## Ti4CP2N in P-3m1, (11-20)-oriented surface, 7.8 Å thin film
PBEsol results
computed band gap: 0.0 eV

## Fe4Pt2Pd3 in C2/m, (001)-oriented surface, 15.3 Å thin film
PBEsol results
work function: 4.5 eV

## HfNi2As2 in P-3m1, Pt on the Ni site, 1-in-12 replacement
PBEsol+DMFT results
largest lasting moment of a d shell in the paramagnet: 0.063 μB
largest instantaneous moment of a d shell: 0.995 μB

## Au7In6Sb2 in P-3m1, (10-10)-oriented surface, 7.9 Å thin film
HSE06 results
remark: doubtful: it includes the strain energy of another functional's geometry
surface energy: 0.4 J/m2

## MgLaPd2Zn in I-4m2, neutral Zn antisite on the Pd site, 25-atom cell, μi = μi(pure element)
HSE06 results
remark: doubtful: it includes the strain energy of another functional's geometry
formation energy: 1.3 eV

## calcium hexafluorotitanate (CaTiF6) in Fm-3m, (001)-oriented surface, 12.3 Å thin film
HSE06 results
computed smallest direct gap: 6.848 eV

## Sr2Au2Sb in P4/mbm
r²SCAN results
density: 8.281 g/cm³
mean distance to the nearest neighbour: 2.967 Å
lattice constant a: 7.867 Å
lattice constant c: 4.477 Å
mean distance from Sb to its 4 nearest neighbours: 3.121 Å

## D022 niobium trialuminide, Co on the Al site (site 2 of 2), 1-in-27 replacement
HSE06 results
substitution energy: 0.9 eV

## La6SiGe2Se3 in P-1, Sn on the Ge site, 1-in-6 replacement
r2SCAN+rVV10 results
substitution energy: 0.5 eV

## SrLa2HfO6 in R3, P substituting for O (next to 1 Hf, 2 La and 1 Sr), 1 in 18
PBEsol results
computed widest gap near the Fermi level: 1.850 eV
computed gap between filled and empty levels: 0.314 eV

## Cd4HgS4Se in Imm2
Stillinger-Weber (force field) results
shear modulus (Hill average): 35.50 GPa
Young's modulus (Hill average): 88.94 GPa
Poisson's ratio (Hill average): 0.253
longitudinal speed of sound in a polycrystal: 4.380 km/s
transverse speed of sound in a polycrystal: 2.519 km/s
elastic Debye temperature: 283.2 K

## HfSn4S2Se8 in P3m1
r2SCAN+D3(BJ) results
computed widest gap near the Fermi level: 0.729 eV
computed gap between filled and empty levels: 0.729 eV

## Y2Sc2CSn2 in I4/mmm, (100)-oriented surface, 11.2 Å thin film
HSE06 results
work function: 3.5 eV

## Cu3AsS4 in I-42m, Cr on the As site, 1-in-4 replacement
PBEsol results
lattice constant a: 5.209 Å
lattice constant c: 10.37 Å
mean distance from the doped site to its 4 nearest neighbours: 2.161 Å
change in volume per atom: -1.300 %

## ordered AlAs0.5Sb0.5 in R-3m
r²SCAN results
remark: without LO-TO splitting
highest zone-center phonon: 305 cm-1

## SrCu2O2 in I4_1/amd, S on the O site, 1-in-20 replacement
PBEsol results
substitution energy: 1.7 eV

## PbMn2I6 in C2/m
HSE12s results
magnetic moment: 1.1 μB/atom

## Sc2CrC2 in C2/m, (001)-oriented surface, 11.0 Å thin film
HSE03 results
computed band gap: 0.0 eV

## NiAl4 in I4/mmm, (110)-oriented surface, 5.9 Å thin film
r²SCAN results
work function: 4.5 eV

## HfGaS in P4/nmm
BEEF-vdW results
density of states within about 0.4 eV of the Fermi level: 0.371 states/eV per atom

## Sb2SSeTe in Cm, 2D slab, 2-layer slab
r2SCAN+D4 results
remark: doubtful
electron affinity: 5.1 eV

## NiAuSn2 in Pmmn, (001)-oriented surface, 9.0 Å thin film
r²SCAN results
work function: 4.6 eV

## L-Mg2NF, (001)-oriented surface, 10.0 Å thin film
HSE12s results
computed smallest direct gap: 3.328 eV

## CsMg4Bi3 in P4/mmm
PBEsol results
computed widest gap near the Fermi level: 0.550 eV
computed gap between filled and empty levels: 0.550 eV